Simulation summary

crystal; system; functional; remark; frozen-atom removal energy (to take neutral Br far away with every atom frozen) [eV]
pristine Si(100) in the p(2×2) buckled-dimer reconstruction after an uptake of 5.1 HBr nm⁻²; recoil ejection of Br from the surface, outermost Br atom with 1 Br-Si bond to the surface, recoil along the outward surface normal, 1.18 nm² cell, 0 K; RPBE on r2SCAN geometries; the same calculation in r2SCAN missed its lab check on differences between elements' cohesive energies; 3.31